Simulation summary

Task: estimate the DFT-r2SCAN result for HgCd5O6 in C2/m, no. 12.
Answer: Cd–O nearest-neighbor distance 2.30 angstrom and Hg–O nearest-neighbor distance 2.41 angstrom